Task: estimate the LDA on r²SCAN+rVV10 geometries result for an unsupported (100) nanosheet comprising 6 cationic layers of orthorhombic Pca21-HfO$_2$ (2 Al_Hf (top cation layer) + 1 V_O per 1×2 cell, cell area 51 Å², clean slab, polar axis ∥ [001]) (remark: the same calculation in r2SCAN+rVV10 missed its lab check; the doped film is only metastable; the doped film is only metastable with the dopants in the middle).
Answer: energy of segregation from the centre of the film (negative if exothermic) -1.337 eV per Al